orthorhombic AgInSe2, (100)-oriented surface, 14.6 Å thick film by rev-vdW-DF2 -> IP 5.7 eV
AgCuAl2S4 in I-42m, (100) surface, 10.6 Å film by GGA-PBEsol -> IP 5.9 eV
Pb5S2Se3 in Immm, #71, (100)-oriented surface, 8.5 Å thick film by HSEsol -> IP 5.1 eV
GeSc2Te4 in I-4m2, #119, (100)-oriented surface, 5.8 Å thick film by HSE06 hybrid DFT -> IP 5.3 eV
BaMg2FeH8 in P-3m1, (10-10) surface, 3.9 Å film by HSE06 hybrid DFT -> IP 5.0 eV
Ge9C in Cm, #8, (010)-oriented surface, 7.7 Å thick film by r2SCAN meta-GGA -> IP 4.8 eV
CoAl2TeO8 in Cmmm, #65, (100)-oriented surface, 9.2 Å thick film by HSE06 hybrid DFT (remark: doubtful) -> IP 6.8 eV
Hg2ZnS3 in Cmc21, #36, (100)-oriented surface, 18.1 Å thick film by GGA-PBEsol -> IP 5.7 eV
Cs2PbF2Cl2 in I4/mmm, #139, (100)-oriented surface, 12.2 Å thick film by GGA-PBEsol -> IP 4.9 eV
CuAlSe2 in P42/m, (101) surface, 12.5 Å film by r2SCAN meta-GGA -> IP 5.9 eV
CaBiO2Cl in P21/m, (110) surface, 10.2 Å film by SCAN+rVV10 -> IP 6.5 eV
Sr2AsI in R-3m, #166, (11-20)-oriented surface, 4.6 Å thick film by GGA-PBEsol -> IP 3.6 eV
MgCd2Hg2Te5 in Imm2, #44, (100)-oriented surface, 9.2 Å thick film by GGA-PBEsol -> IP 5.2 eV
Cs2MgCl4 in I4/mmm, #139, (100)-oriented surface, 10.1 Å thick film by N12-SX -> IP 6.4 eV
Cu2TeSe3 in Cc, (010) surface, 17.1 Å film by HSE12 -> IP 5.4 eV
YBiSe in P4/nmm, #129, (100)-oriented surface, 4.2 Å thick film by GGA-PBEsol -> IP 4.8 eV